{"formula": "rhombohedral ScTaBe₇", "sg": "#166", "xc": "r2SCAN", "modulus of elasticity in shear [GPa]": 116, "E [GPa]": 268}
{"formula": "trigonal DyCu₂P₂", "sg": "#164", "xc": "r2SCAN", "modulus of elasticity in shear [GPa]": 48, "E [GPa]": 125}
{"formula": "Li2Y2MgHfZr3N8", "sg": "P3m1", "xc": "PBEsol", "modulus of elasticity in shear [GPa]": 137, "E [GPa]": 329}
{"formula": "cubic IrSbTe", "sg": "#198", "xc": "r2SCAN", "modulus of elasticity in shear [GPa]": 89, "E [GPa]": 218}
{"formula": "ScHf2Ir2PdBiSb2", "sg": "Imm2", "xc": "r2SCAN", "modulus of elasticity in shear [GPa]": 64, "E [GPa]": 165}
{"formula": "ZnGaAsS", "sg": "Pmm2", "xc": "r2SCAN", "modulus of elasticity in shear [GPa]": 41, "E [GPa]": 104}
{"formula": "triclinic Sc₆Si₁₀O₂₉", "sg": "#2", "xc": "r2SCAN", "modulus of elasticity in shear [GPa]": 67, "E [GPa]": 170}
{"formula": "monoclinic ZnGa₃Ge₂Te₂", "sg": "#5", "xc": "r²SCAN+rVV10", "modulus of elasticity in shear [GPa]": 21, "E [GPa]": 55}
{"formula": "tetragonal MgCd₄Se₅", "sg": "#82", "xc": "r²SCAN+rVV10", "modulus of elasticity in shear [GPa]": 15, "E [GPa]": 41}
{"formula": "tetragonal Fe₂Co₇Al₂B₈", "sg": "#119", "xc": "r2SCAN", "modulus of elasticity in shear [GPa]": 148, "E [GPa]": 372}
{"formula": "Hf2B2N", "sg": "P63/mmc", "xc": "r2SCAN", "modulus of elasticity in shear [GPa]": 202, "E [GPa]": 484}
{"formula": "rhombohedral ScIn(BO₃)₂", "sg": "#148", "xc": "r2SCAN", "modulus of elasticity in shear [GPa]": 82, "E [GPa]": 214}